Calculated properties

crystal; space group; case; functional; remark; formation energy [eV]
Ti3GaC; Cmmm; neutral point defect v_Ga, 30-atom cell, chemical potentials of the pure elements; HSE06; doubtful: it includes the strain energy of another functional's geometry; 3.8